First-principles data

Crystal; Symmetry; System; Functional; Result
Hg5OS4; I-4m2; -; r²SCAN; net magnetization 0.00 μB per atom
Cu2AgPS4; I-42m; -; HSE; "HSE06 maximum zone-center phonon frequency without the non-analytical term correction 513 1/cm; IR intensity of the strongest mode (HSE06) 1027 km/mol per formula unit; ΣI_IR/V (all modes, HSE06) 12.83 km/mol per Å³; relative contribution of the most intense peak to the total infrared intensity at the HSE06 level 53 %; HSE06 frequency of the most intense IR mode 510 1/cm"
alpha-CdP2; -; -; r²SCAN+rVV10; bulk modulus K 65 GPa
Ag4TlSe3; P4/mmm; -; r²SCAN+rVV10; "ratio of the second-largest to the largest principal plasma energy 1; solar absorptance of a flat surface 69 %; luminous transmittance in daylight (10 nm film) 49 %; Q_LSP (−ε′/ε″) at 633 nm 0.00; reflectance R at λ = 633 nm 33 %; reflectance difference between polarizations at 633 nm 3 points"
ordered HgTe0.8Se0.2; I-4; -; HSE; theoretical E_gap 0.00 eV
Bi6O8S(0001) surface; R-3; -; r²SCAN; ionisation energy 5.50 eV
SnMoO4; I41md; -; HSEsol; "max. atomic moment 1.09 Bohr magnetons; saturation magnetic polarisation Js 0.34 T; energy gain of the FM state over the most stable alternative spin configuration 5 meV per magnetic atom"
ThZr2Co9; R-3m; (11-26) surface; r²SCAN; WF 3.76 eV